DFT results

GaZr₃ (Pm3̄m)
functional: r2SCAN
C_abs/V of a small sphere in water (400–700 nm): 14 μm²/μm³
C_abs/V of a small sphere in water (700–1350 nm): 4.0 μm²/μm³

Zn₂Pt₂ZrSc (P3̄m1)
functional: r2SCAN
C_abs/V of a small sphere in water (400–700 nm): 17 μm²/μm³
C_abs/V of a small sphere in water (700–1350 nm): 6.2 μm²/μm³

PtCo₃N (Pm3̄m)
functional: r2SCAN
C_abs/V of a small sphere in water (400–700 nm): 15 μm²/μm³
C_abs/V of a small sphere in water (700–1350 nm): 4.1 μm²/μm³

Ga₂ZnAg₆ (C2/m)
functional: r2SCAN
C_abs/V of a small sphere in water (400–700 nm): 16 μm²/μm³
C_abs/V of a small sphere in water (700–1350 nm): 2.2 μm²/μm³

InAu₂ (Cmc2₁)
functional: r2SCAN
C_abs/V of a small sphere in water (400–700 nm): 12 μm²/μm³
C_abs/V of a small sphere in water (700–1350 nm): 2.5 μm²/μm³

Ga₂Sc₆CO (P4/mmm)
functional: r2SCAN
C_abs/V of a small sphere in water (400–700 nm): 14 μm²/μm³
C_abs/V of a small sphere in water (700–1350 nm): 2.8 μm²/μm³

AlNi₆V (P4/mmm)
functional: r2SCAN
C_abs/V of a small sphere in water (400–700 nm): 10 μm²/μm³
C_abs/V of a small sphere in water (700–1350 nm): 2.1 μm²/μm³

InPd₂RuSc₄ (R3̄m)
functional: r2SCAN
C_abs/V of a small sphere in water (400–700 nm): 21 μm²/μm³
C_abs/V of a small sphere in water (700–1350 nm): 9.3 μm²/μm³

PdAsS (P213)
functional: r2SCAN
C_abs/V of a small sphere in water (400–700 nm): 14 μm²/μm³
C_abs/V of a small sphere in water (700–1350 nm): 7.2 μm²/μm³

Sr3Ca4Sn3N2 (Cmmm)
functional: r2SCAN
C_abs/V of a small sphere in water (400–700 nm): 13 μm²/μm³
C_abs/V of a small sphere in water (700–1350 nm): 3.4 μm²/μm³

Zn₃AgBa₂ (Fmmm)
functional: r2SCAN
C_abs/V of a small sphere in water (400–700 nm): 42 μm²/μm³
C_abs/V of a small sphere in water (700–1350 nm): 5.6 μm²/μm³

FeMnHf₂ (Fm3̄m)
functional: r2SCAN
C_abs/V of a small sphere in water (400–700 nm): 17 μm²/μm³
C_abs/V of a small sphere in water (700–1350 nm): 8.2 μm²/μm³